Computed values

[PBEsol] SnCa2Se2S (Imm2, orthorhombic), +1.5% equibiaxial strain in (001): lowest q = 0 optical phonon frequency ν_opt (minus sign if imaginary) = 49.91 cm-1, relative permittivity ε_r (electronic contribution, averaged over directions) = 10.06, isotropically averaged refractive index n(λ → ∞) = 3.172
[rVV10] PdSe2 (P2_1/c, monoclinic), +2% biaxial (001) strain at constant perpendicular cell length: lowest q = 0 optical phonon frequency ν_opt (minus sign if imaginary) = 62.41 cm-1
[r2SCAN] Al3PAs2 (P3m1), +2% uniaxial strain along [1-100]: lowest q = 0 optical phonon frequency ν_opt (minus sign if imaginary) = 72.63 cm-1, κ_l,avg (300 K) = 58.29 W/(m·K), 300 K lattice thermal conductivity (LTC) transverse to the c axis = 65.30 W/(m·K), lattice thermal conductivity κ_L along c at 300 K = 44.27 W/(m·K), Tr(κ_L)/3 at 300 K with zero isotopic mass variance = 58.29 W/(m·K)
[r2SCAN] CdCu2SiSeTe3 (Cm, monoclinic): lowest q = 0 optical phonon frequency ν_opt (minus sign if imaginary) = 45.14 cm-1
[PBEsol] SnSe2O6 (P2_1/c, monoclinic), +2.4% biaxial (100) strain at constant perpendicular cell length: lowest q = 0 optical phonon frequency ν_opt (minus sign if imaginary) = 30.95 cm-1
[r2SCAN] Na2SrPbI6 (R3): lowest q = 0 optical phonon frequency ν_opt (minus sign if imaginary) = 33.63 cm-1, relative permittivity ε_r (electronic contribution, averaged over directions) = 3.807, isotropically averaged refractive index n(λ → ∞) = 1.951, double refraction (n_e − n_o) = 0.004
[PBEsol] CaCdCu4O6 (Pmm2), -1.5% biaxial strain in the (100) plane: lowest q = 0 optical phonon frequency ν_opt (minus sign if imaginary) = 80.15 cm-1
[HISS] NaInSnF6 (P312): lowest q = 0 optical phonon frequency ν_opt (minus sign if imaginary) = 47.99 cm-1
[PBEsol] hexagonal La2O3, [1-100] axis strained uniaxially by +1%: lowest q = 0 optical phonon frequency ν_opt (minus sign if imaginary) = 103.5 cm-1, κ_l,avg (300 K) = 3.723 W/(m·K), 300 K lattice thermal conductivity (LTC) transverse to the c axis = 3.814 W/(m·K), lattice thermal conductivity κ_L along c at 300 K = 3.541 W/(m·K), Tr(κ_L)/3 at 300 K with zero isotopic mass variance = 3.724 W/(m·K)
[HSE06] In3NaP2Te2 (P-4m2, tetragonal), -2% equibiaxial strain in (001): lowest q = 0 optical phonon frequency ν_opt (minus sign if imaginary) = 25.26 cm-1
[r2SCAN] MgCaO2 (Pmmn, orthorhombic), +2.4% biaxial (001) strain at constant perpendicular cell length: lowest q = 0 optical phonon frequency ν_opt (minus sign if imaginary) = -89.57 cm-1, relative permittivity ε_r (electronic contribution, averaged over directions) = 3.382, isotropically averaged refractive index n(λ → ∞) = 1.839
[HSE12s] ScHfN (P-6m2): lowest q = 0 optical phonon frequency ν_opt (minus sign if imaginary) = 51.29 cm-1
[PET-OMat-S+D3(BJ) (machine-learned potential)] Zn4RbP3 (R-3m, rhombohedral): lowest q = 0 optical phonon frequency ν_opt (minus sign if imaginary) = 45.15 cm-1
[PET-OMat-S (machine-learned potential)] CdKP (P6_3/mmc, hexagonal): lowest q = 0 optical phonon frequency ν_opt (minus sign if imaginary) = 42.99 cm-1
[HSE06] AlPtRh2 (P4/mmm, tetragonal): lowest q = 0 optical phonon frequency ν_opt (minus sign if imaginary) = 129.0 cm-1
[PET-OMAD-S (machine-learned potential)] Hg4Zn2Se3S3 (P1, triclinic), fixed Cd2Hg4Se3S3 cell: lowest q = 0 optical phonon frequency ν_opt (minus sign if imaginary) = 27.25 cm-1